DFT results

r2SCAN run on Al6Ga8Zn (#147) finished: average volume per atom = 18.0 Å³/atom
r2SCAN+U run on CoPbHBP2O9 (#2) finished: stiffness matrix element C44 = 58.2 GPa, stiffness matrix element C55 = 35.1 GPa, stiffness matrix element C66 = 36.9 GPa, stiffness matrix element C14 = -10.6 GPa, stiffness matrix element C15 = 4.9 GPa, stiffness matrix element C16 = -2.7 GPa
r2SCAN run on Ca2ScRh7P3 (I-4m2) finished: reflectance at 450 nm = 51 %, reflectance at 550 nm = 55 %, reflectance at 633 nm = 60 %, reflectance at 650 nm = 61 %
r2SCAN+rVV10 run on ThBr3Cl (#12) finished: chlorine 3p band centre (filled states only, valence band top at zero) = -1.49 eV
r2SCAN run on Pd5Ca2Ge2 (#123) finished: spectral width of the indefinite-permittivity range = 0.00 eV, interband ε2 averaged over 800–2500 nm = 35
r2SCAN run on Mo3W5 (#123) finished: shear modulus G = 150 GPa, Young's modulus (Y) = 386 GPa, Poisson ratio (ν) = 0.29, calculated density = 15.9 g/cm3, hydrostatic bulk modulus = 303 GPa, universal elastic anisotropy index = 0.08
r2SCAN run on AuFeZr2 (#123) (remark: metallic, and in good metals electrons carry most of the heat) finished: B/G ratio = 4.79, speed of longitudinal sound waves = 4.09 km/s, transverse acoustic velocity = 1.65 km/s, mean sound velocity vm = 1.87 km/s, Debye characteristic temperature = 211 K, glass limit of κ_lat = 0.59 W/m·K
r2SCAN run on YRhPd2B (P4/mmm) finished: B0 = 167 GPa
r2SCAN run on AlPt12Hf3 (#123) finished: average volume per atom = 15.8 Å³/atom
r2SCAN+rVV10 run on SnCsI2Br perovskite (#123) finished: E_form = -1.14 eV per atom
r2SCAN+rVV10 run on La6CSe5 (#12) finished: E_form = -1.95 eV per atom
r2SCAN run on IrMg2Sr (#63) finished: N_4d(EF) of Sr in states/(eV·Sr atom) = 0.55, N_5d(EF) of Ir in states/(eV·Ir atom) = 0.44
r2SCAN run on Zn5Co2Y (#71) finished: N_4d(EF) of Y in states/(eV·Y atom) = 0.53, N_3d(EF) of Co in states/(eV·Co atom) = 0.61, N_3d(EF) of Zn in states/(eV·Zn atom) = 0.008
r2SCAN run on GaAu11Ba (#12) finished: interband ε2 averaged over 800–2500 nm = 50
r2SCAN run on YNi4In (F-43m) finished: number of electrons in occupied 5p states per In atom = 2.3, occupied In 5p band center relative to the Fermi level = -3.61 eV
r2SCAN + SOC run on PdGeO4 (#12) finished: r2SCAN band gap with spin-orbit coupling = 1.85 eV
r2SCAN run on PuYLi2S4 (#10) finished: E_form = -2.01 eV per atom
r2SCAN run on Cr2Nb4Si5 (#72) finished: largest magnetic moment from the spin density integrated over an atomic sphere = 2.05 μ_B, ΔE (lowest non-altermagnetic order minus lowest altermagnetic order) = -60 meV per magnetic atom
r2SCAN run on Ba3Au8 (Immm) finished: reflectance at 450 nm = 39 %, reflectance at 550 nm = 45 %, reflectance at 633 nm = 53 %, reflectance at 650 nm = 53 %
r2SCAN+rVV10 run on N2H8PtCl6 (#225) finished: shortest N–H bond length = 1.02 Å, shortest Pt–Cl bond length = 2.33 Å
r2SCAN+U run on MnMgAsO6 (#163) finished: E_form = -1.82 eV per atom
r2SCAN run on TbYO4H2 (#6) finished: effective mass of electrons = 0.50 m_e
r2SCAN run on Al3Rh2V (#123) finished: interband ε2 averaged over 800–2500 nm = 25
r2SCAN run on Al8PdRh2 (#2) finished: wavelength of the reflectance dip = 480 nm, minimum reflectance of the dip = 47 %